DFT results

Q: What does HSE06 on r2SCAN+rVV10 geometries give for Al in place of Hf at the head-to-tail 90° domain wall on (011) in polar orthorhombic (Pca21) Hf0.5Zr0.5O2 (a twin that exchanges b and c, by the operation (a,c,b), cations ordered in planes that alternate along a, charge -1, defect at (0, 0, 0) of the non-polar parent's cell, one defect per 75 Å² of wall) (remark: not checked against measurements; the periodic cell distorts the wall's potential step; uncorrected for its images' field, which can attract the wall)?
A: The magnitude of the defect energy difference between the two domains is 0.001 eV.

Q: What does ωB97M-V//ωB97X-D3(BJ) give for the gas-phase reaction MoCl5 + Si(OH)(OSiH3)3 → Mo(OH)Cl4 + SiCl(OSiH3)3 (second reactant: a molecular model of a lone silanol; surface modeled: silica)?
A: The Eckart transmission coefficient for the highest-energy transition state at 100 °C is 1, the Eckart transmission coefficient for the highest-energy transition state at 200 °C is 1, the Eckart transmission coefficient for the highest-energy transition state at 300 °C is 1 and the Eckart transmission coefficient for the highest-energy transition state at 400 °C is 1.

Q: What does r2SCAN give for N_O in B-Ta₂O₅ (site 8f (2 × Ta, mean bond length 1.92 Å)) (remark: this charge state isn't settled)?
A: The on-site magnetic moment of N in the +2 charge state, integrated over the PAW sphere is 0.44 μ_B.

Q: What does PBE0-D3(BJ)//ωB97X-D3(BJ) give for gaseous Mo(EtCp)2H (name: bis(ethylcyclopentadienyl)hydridomolybdenum) (remark: not checked against measurements)?
A: The vertical IP is 5.91 eV, the vertical electron affinity is 0.42 eV, the adiabatic electron affinity (EA_a) is 0.60 eV and the anion VDE is 0.66 eV.

Q: What does ωB97M-V/SMD//B3LYP-D4 with no outer waters and a literature proton hydration energy give for the aqueous equilibrium [Fe(NH3)(H2O)5]²⁺ ⇌ [Fe(NH3)(OH)(H2O)3]⁺ + H2O + H⁺ (remark: this method missed its lab check; the method's mean absolute error on like measurements is 4.1 log units)?
A: The negative base-10 logarithm of the acid dissociation constant at 25 °C is 7.4 and the standard Gibbs free energy change for the reaction at 25 °C is 42.2 kJ mol⁻¹.

Q: What does r2SCAN give for heavily B-doped diamond (Fd-3m, doping concentration 2.8 × 10²¹ cm⁻³, 1.56% of C lattice sites) (without spin-orbit coupling, periodic arrangement of neutral dopant atoms, undoped bulk r2SCAN cell dimensions) (remark: not checked against measurements)?
A: The rigid-band EV − EF of the undoped host at the same hole density is 0.534 eV and the D(EF) for rigid bands of the pure host at matched hole density is 8.1e+21 per eV per cm³.

Q: What does r2SCAN+rVV10 give for one CO molecule in hydrogenated amorphous silicon carbide (a-SiC:H, 42 at.% H, Si₄₀C₄₄H₆₀ cell) (energetically preferred site in one glass model, centered 2.84 Å from the nearest atom of the unperturbed network, closest approach O–H at 2.60 Å) (remark: not checked against measurements; the glass is a bond-switching model; for the intact gas, which may also react with the glass)?
A: The insertion energy (from the gas phase, negative when bound) is -0.35 eV and the zero-point vibrational energy (ZPVE) correction to the solution energy is 0.02 eV.

Task: estimate the rev-vdW-DF2 result for the band of the O-H stretch of OH bonded to Al (one mode per cell) at the reacting site before the step O-H* + SiMe3(NMe2) → O-SiMe3* + HNMe2 on amorphous Al₂O₃ with 7.2 OH/nm² (cell covering 1.1 square nanometres) (remark: one small patch, and a learned potential made the glass).
Answer: average bond length for the stretching mode 0.966 angstrom

Q: What does rev-vdW-DF2 give for ZrBr₃ (P6₃/mcm) (remark: not checked against measurements; has imaginary modes; open d shells are described poorly without a U)?
A: The ΔHf(298 K) from Zr(s) and Br₂(g, 1 bar), harmonic approximation is -1.624 eV atom⁻¹.

Task: estimate the rev-vdW-DF2 on r2SCAN+rVV10 geometries result for single Rh atom on freestanding graphene with a divacancy reconstructed into three pentagons and three heptagons (remark: the same calculation in r2SCAN+rVV10 missed its lab check).
Answer: −ΔE_ads at the most stable site, relative to the free atom 3.17 eV, relative energy of the permeation transition state (reference: isolated atom) 0.15 eV, energy of the lowest-energy site referenced to the adatom on the pristine sheet -1.40 eV and saddle-point energy for permeation through the sheet, relative to an adatom on the pristine sheet 1.92 eV

Q: What does HSE06 on r2SCAN+rVV10 geometries give for Gd in place of Hf paired with a vacancy of O at the 180° domain wall on (010) in polar orthorhombic (Pca21) HfO2 (with the tetragonal pattern reversed and the polar layers in register, which is locally Pbca, charge +1, defect at (0, 0, 0) and (0.25, -0.25, 0.25) of the non-polar parent's cell, 3-fold O site, one defect per 53 Å² of wall, wall moving with oxygen crossing the cation plane) (remark: not checked against measurements)?
A: The clean-wall barrier for an equal wall area is 0.930 eV.

Task: estimate the LDA result for SrTiO₃ (perovskite, 4 f.u. cell, 1 La in place of Sr, 1 Al in place of Ti) (lowest arrangement found, (001) film clamped to the lattice of SrRuO3, space group P1, pseudocubic axes a ≤ b) (remark: not checked against measurements; for one orientation of the dopants).
Answer: lattice parameter a 3.864 angstrom, b 3.864 angstrom, unit-cell dimension c 3.808 angstrom, volume per f.u. 56.86 Å3, mean octahedron–anion–octahedron bond angle 168.9 degrees and maximum deviation of the cell angles from 90° 0.2 degrees

Q: What does HSE06 (partly with r2SCAN force constants) + T-matrix and Boltzmann transport give for O_P in zinc-blende BP (F4̄3m) (charge state -1, off-center O, free-carrier scattering neglected, defect concentration 1×10²⁰ cm⁻³) (remark: the same calculation in r2SCAN missed its lab check on dopants that give free carriers; from a small supercell, whose images affect the defect strongly)?
A: The phonon thermal conductivity at 300 K with the defect's mass mismatch but unchanged force constants is 432 W m-1 K-1 and the κ_lat at 300 K with the defect modeled as a pure force-constant perturbation is 149 W m-1 K-1.

Task: estimate the r2SCAN-D4//ωB97X-D3(BJ) result for the gas-phase dissociative electron attachment e⁻ + BMe → B + CH3⁻ (remark: not checked against measurements).
Answer: reaction threshold energy from thermochemistry at 0 K 3.86 eV

Q: What does ωB97M(2)//PBE0-D3(BJ) give for the gas-phase reaction Pb(NEtMe)2 → PbH(NEtMe) + MeN=CHMe (remark: not checked against measurements)?
A: The ΔH‡ (298 K), one step is 117.7 kJ mol⁻¹.

Q: What does HSE06 + Boltzmann transport with a constant mean free path give for BaAl₂Si₂ (I4/mmm) (after r2SCAN structural relaxation) (remark: the same calculation in r2SCAN missed its lab check; a component's sign depends on the scattering that is assumed)?
A: The ordinary Hall effect (OHE) coefficient in a weak a-axis magnetic field at 295 K (negative for electrons) is 16.7 ×10⁻¹⁰ m³/C, the normal Hall coefficient at 295 K in a weak magnetic field parallel to c (negative for n-type conduction) is 0.178 ×10⁻¹⁰ m³/C and the ordinary ⟨RH⟩ (295 K, B → 0, orientation average) is 11.2 ×10⁻¹⁰ m³/C.

Q: What does HSE06 give for the B_Si–C_Si pair in β-Si₃N₄ (P6₃/m) (charge +1, spin 1, about Cs symmetry, nucleus: N with 3 Si at 1.70 to 1.73 Å, 2.59 Å from the atom with the most spin)?
A: The ¹⁴N isotropic hyperfine coupling constant is 3.44 MHz, the ¹⁴N dipolar HFCC A_dip (A∥ = A_iso + 2A_dip) is 2.34 MHz, the ¹⁴N quadrupole coupling constant e²qQ/h is -2.01 MHz, the EFG asymmetry parameter η is 0.19, the atomic spin population (Voronoi partitioning) is 0.077 electrons and the s-orbital spin population in the atom's PAW sphere is 0.003 electrons.

Task: estimate the PBEsol result for MgHg₂ (I4/mmm) (after r2SCAN structural relaxation).
Answer: G/A (ballistic) across (001) 0.489 ×10¹⁵ S/m², G/A (ballistic) across (100) 0.601 ×10¹⁵ S/m², G/A (ballistic) across (110) 0.616 ×10¹⁵ S/m², G/A (ballistic) across (101) 0.595 ×10¹⁵ S/m² and G/A (ballistic) across (111) 0.615 ×10¹⁵ S/m²

Q: What does HSE06 give for an O vacancy in amorphous In-Ga-Zn oxide (In:Ga:Zn = 5:1:6) (mean over samples) (remark: a learned potential made the glass; not checked against measurements; the RPA puts such levels lower in energy; some of its traps are shallow in r2SCAN, and may ionise in a larger cell)?
A: The energy of the conduction band minimum relative to the (+2/0) transition level, between each charge state's most favourable site is -0.40 eV.

Q: What does ωB97X-D3(BJ) give for the reactant complex of the gas-phase protolysis SnCl2 + HCOOH → Sn(HCOO)Cl + HCl (singlet)?
A: The distance between the Sn and Cl atoms whose bond is broken in the reaction is 2.45 angstrom, the Sn-Cl Mayer bond order (bond broken by the reaction) is 0.77, the distance between the H and O atoms whose bond is broken in the reaction is 1.00 angstrom, the H-O Mayer bond order (bond broken by the reaction) is 0.86, the separation of the tin and oxygen atoms between which the reaction forms a bond is 2.32 angstrom and the Mayer bond order for the tin–oxygen bond established in the course of the reaction is 0.29.

Q: What does r2SCAN give for an adatom of aluminum on the D022 Al₃Ta(101) surface whose top layer is aluminum (most stable termination, unreconstructed) (remark: not checked against measurements; this ideal face wouldn't be stable in equilibrium)?
A: The hTST prefactor for jumps in the [010] direction is 17 THz and the magnitude of the imaginary mode frequency at the saddle point for the hop along [010] is 0.8 THz.

Q: What does r2SCAN+rVV10//rev-vdW-DF2 give for C₂H₅* → CH₃* + CH₂* on the Al-terminated γ-TiAl (110) surface (remark: not checked against measurements; the slab's lower magnetic state isn't used)?
A: The energy change of the surface reaction, each species adsorbed on its own is -0.24 eV.

Task: estimate the detailed balance with unit sticking on rev-vdW-DF2 result for MoOCl₄ on the (110) surface of molybdenum (remark: this method missed its lab check on binding energies; some starts fell apart, so it may be short-lived).
Answer: log10 of the desorption rate constant in s⁻¹ at 200 °C -46.6, log10 of the desorption rate constant in s⁻¹ at 300 °C -35.5 and log10 of the desorption rate constant in s⁻¹ at 400 °C -27.7

Task: estimate the r2SCAN-D4//PBE0-D3(BJ) result for the gas-phase reaction Lu(OiPr)3 → LuH(OiPr)2 + Me2CO (remark: not checked against measurements; the saddle lies below the separated products).
Answer: ΔH‡ (298 K), one step 96.2 kJ mol⁻¹

Q: What does r2SCAN give for Sb on Ag's site at the top of the slip by 1/6[11-2] on (111) in Ag (Fm-3m) (remark: not checked against measurements)?
A: The ΔE_seg (site adjacent to the fault plane, nearest position, negative = segregation favored) is -0.081 eV and the Δγ per 1% of sites (dilute random solution estimate) is -2.6 mJ/m².

Task: estimate the r2SCAN result for the C_P–S_P pair in InP (charge 0, Cs symmetry, local vibrational mode: the 2nd highest of 3).
Answer: fractional contribution of the defect's carbon atom to the kinetic energy of the mode 0.95, fractional contribution to the mode's kinetic energy from the larger contributor of 2 indium atoms 2.23 Å from the defect's carbon 0.02, fraction of the mode's kinetic energy on an In atom 2.23 Å from the defect's C (smaller fraction of 2 such atoms) 0.02 and angle of the mode eigenvector to a ⟨110⟩ axis at the defect's carbon atom 1 degrees

Q: What does r2SCAN+rVV10 on rescaled PBEsol geometries give for atomic sulfur adsorbed on the (111) surface of Pt (Fm3̄m) (non-reconstructed (557) vicinal, terraces 13.6 Å across bounded by close-packed type-A steps (square-faceted risers), S line density 1 per 8.3 Å of step) (remark: not checked against measurements)?
A: The energetic preference for the best step site over the best terrace site (positive for accumulation at steps) is 0.12 eV, the step energy change Δβ per unit length (S moved from terrace to step) is -14 meV/Å, the log₁₀ of the step/terrace Boltzmann population ratio per site at 25 °C (lowest-energy site of each, dilute limit) is 2.0, the log₁₀ of the step/terrace Boltzmann population ratio per site at 200 °C (lowest-energy site of each, dilute limit) is 1.3 and the log₁₀ of the step/terrace Boltzmann population ratio per site at 400 °C (lowest-energy site of each, dilute limit) is 0.9.

Task: estimate the ωB97M-V//ωB97X-D3(BJ) result for gaseous NFCl (name: chlorofluoronitrogen).
Answer: positive-ion energy change on relaxing from the neutral's geometry -0.34 eV

Task: estimate the r2SCAN + a Boltzmann size-effect model result for PtCd (P4/mmm) ((110) top surface, current along [001], single crystal with fully diffuse surfaces) (remark: not checked against measurements; its bulk resistivity comes from a calculation that missed its lab check).
Answer: resistivity of a 5 nm wide square wire at 295 K 21.7 μΩ cm, resistivity of a 10 nm wide square wire at 295 K 12.1 μΩ cm and resistivity of a 20 nm wide square wire at 295 K 7.31 μΩ cm

Q: What does r2SCAN ΔSCF on r2SCAN+rVV10 geometries give for a surface Ru atom (bonded to 6 Al and 4 Ru, and to F of the adsorbate; level with the adsorbate-free surface's top heavy atom) beside intact adsorbed WF6 on bare RuAl(110) surface (adsorbate coverage of 1.00 per nm²) (remark: its lab check passed, but had no case like this; partly dissociated, with a bond stretched by over 18%; at best metastable, as a reacted form is lower)?
A: The binding energy offset of the ruthenium 3d5/2 photoemission peak from the substrate's own peak is -0.04 eV, the initial-state contribution to the substrate-referenced ruthenium 3d5/2 binding-energy shift is 0.05 eV and the final-state contribution to the Ru 3d5/2 core-level shift relative to the substrate peak is -0.09 eV.

Task: estimate the r2SCAN+rVV10 result for ZrO₂:Sb (Pca2₁, 18.8% cation-site substitution, 4.69% of O sites vacant for charge balance) (mechanically free, single Zr₂₆Sb₆O₆₁ SQS, monodomain, long axis as 1, polarization as 3, sign of P taken from the fluorite reference) (remark: not checked against measurements).
Answer: substrate-clamped piezoelectric response d33,f along c -3.26 pm/V

Task: estimate the harmonic transition-state theory on r2SCAN+rVV10//rev-vdW-DF2 result for the reaction Co(Cp)* → Co* + (Cp)* on Si-terminated CoSi2(111) precovered with 16.1 Si per nm² (1.12 nm² cell) (remark: the same calculation in rev-vdW-DF2 missed its lab check on clean surfaces' barriers).
Answer: decadic logarithm of the forward rate coefficient in s⁻¹ at 200 °C -7.1, decadic logarithm of the forward rate coefficient in s⁻¹ at 300 °C -3.6, decadic logarithm of the forward rate coefficient in s⁻¹ at 400 °C -1.2 and log10(k_rev/s⁻¹) at 300 °C, per site at unit coverages 8.1